DFT results

We ran HSE06 on Ba4Ge2O [P21/m] and found that its E_f is -1.08 eV atom⁻¹.
When the neutral point defect B_i in LaCuPdSb2 [P4/nmm] (40 atoms per supercell, pure elements as reference) is calculated with PET-MAD-S 1.6 (machine-learned potential), the E_f is 2.06 eV.
We ran HSEsol on a (100) slab of InAl5As6 [C2] (12.2-Å-thick slab) and found that its theoretical band-gap energy is 1.66 eV.
When S substituting for O (2-fold site) in CaGa2As2O7 [R32] (14.3% S) is calculated with LDA, the theoretical largest eigenvalue gap in the neighborhood of the Fermi level is 2.614 eV and the theoretical highest occupied to lowest unoccupied eigenvalue gap is 2.614 eV.